First-principles data

With r²SCAN+rVV10, we obtain for I4/mmm TaNi2(112) covered by Pnnm PtGe2(101) an ideal work of separation (W_sep) of 4.10 J m⁻², a shortest interatomic distance across the interface of 2.27 Å and a Φ(PtGe2) − Φ(TaNi2) of 0.0446 eV.

With r²SCAN+rVV10, we obtain for Cmcm Ta3N5(001) covered by F-43m ZnS(110), coincidence cell 3 an ideal work of separation (W_sep) of 0.770 J m⁻², a shortest interatomic distance across the interface of 1.98 Å and a potential step due to the interface dipole of 0.675 eV.

Calculations on Pm-3m SrTiO3(110) covered by Pnma La2TiO5(001) with r²SCAN+rVV10 yield an ideal work of separation (W_sep) of 1.60 J m⁻², a shortest interatomic distance across the interface of 1.92 Å and a potential step due to the interface dipole of -1.52 eV.

With r²SCAN+rVV10, we obtain for F-43m InP(100) covered by Pnma Cs2S(001) an ideal work of separation (W_sep) of 0.616 J m⁻², a shortest interatomic distance across the interface of 2.45 Å and a potential step due to the interface dipole of -1.70 eV.

Calculations on Pnma FeB(210) covered by Fm-3m Pt(100) with r²SCAN+rVV10 yield an ideal work of separation (W_sep) of 4.77 J m⁻², a shortest interatomic distance across the interface of 2.03 Å and a Φ(Pt) − Φ(FeB) of 0.660 eV.

With r²SCAN+rVV10, we obtain for P63/mmc Li3P(0001) covered by Fm-3m SrF2(111) an ideal work of separation (W_sep) of 1.07 J m⁻², a shortest interatomic distance across the interface of 1.78 Å and a potential step due to the interface dipole of 0.445 eV.

Calculations on Ni(001) on a ZnTiO3(10−14) (ilmenite type) substrate with r²SCAN+rVV10 (remark: this method failed a lab check: a work of adhesion's change between two substrates) yield a separation work of 1.86 J m⁻², a Wad (capped at 2γ_metal) of 1.86 J m⁻² and a contact angle (CA) of 111 degrees.

With r²SCAN+rVV10, we obtain for Pm-3m CsCl(110) covered by Pbcn CaB2O4(001) an ideal work of separation (W_sep) of 0.285 J m⁻², a shortest interatomic distance across the interface of 3.17 Å and a potential step due to the interface dipole of -0.223 eV.

With r²SCAN+rVV10, we obtain for Fm-3m K2O(111) covered by P63/m Si3N4(10-10), coincidence cell 2 an ideal work of separation (W_sep) of 1.79 J m⁻², a shortest interatomic distance across the interface of 1.59 Å and a potential step due to the interface dipole of 3.29 eV.

With r²SCAN+rVV10, we obtain for I222 Ag2BaSnS4(010) covered by Im-3m Fe(111) (remark: this method failed a lab check: work of separation) an ideal work of separation (W_sep) of 2.15 J m⁻².

With r²SCAN+rVV10, we obtain for P-6m2 MoP(10-10) covered by Fm-3m Rh(111) an ideal work of separation (W_sep) of 4.59 J m⁻², a shortest interatomic distance across the interface of 2.24 Å and a Φ(Rh) − Φ(MoP) of -0.186 eV.

With r²SCAN+rVV10, we obtain for I4/mmm Bi2O2Se(112) covered by Fd-3m Si(111), coincidence cell 3 an ideal work of separation (W_sep) of 1.93 J m⁻², a shortest interatomic distance across the interface of 1.64 Å and a potential step due to the interface dipole of 1.16 eV.